interstitial H near the Si₄O₅N₂/Si(001) interface (5.5 Å into Si, measured from interface 1, 2 Si bonds (q = +1), 1 Si bonds (q = -1)) was studied in hybrid DFT (HSE06) (remark: one site in one model; its depth differs with its charge; this method missed its lab check), where its Et − Ev (+1/-1), Si equals 0.83 eV, its E_CBM(Si) − ε(+1/-1) equals 0.29 eV, its (+1/-1) charge transition level above the VBM of amorphous Si₄O₅N₂ equals 3.34 eV and its Ec − E(+1/-1), amorphous Si₄O₅N₂ equals 2.66 eV.

a regular Si-Si bond with added 2 H near the interface of SiO2 on Si(001) (0.2 Å into the amorphous SiO2 from interface 2) was studied in DFT (r2SCAN) (remark: one site in one model; one charge is only metastable; the passivant doesn't stay bonded at the defect; the defect moves or rebonds away from this site; the same calculation in HSE06 missed its lab check), where its Et − Ev (+2/+1), Si equals -0.29 eV and its Et − Ev (+1/0), Si equals -1.50 eV.